a single Si adatom on Pt(100) by r2SCAN+rVV10 => adatom–Pt bond length (shortest) at the lowest-barrier diffusion transition state 2.24 angstrom, adatom z coordinate at the saddle point of the easiest hop, with the clean surface's topmost atom at z = 0 1.82 angstrom, Bader charge at the transition state for the most favourable hop 1.27 e, absolute Hirshfeld spin moment of the adatom at the saddle point of the easiest hop 0.00 Bohr magnetons